Computed values

cubic germanium tetrafluoride (space group No. 217), at 1 GPa
functional: HSE06+D3
computed smallest direct gap: 8.323 eV
median energy of the optical transitions: 16.22 eV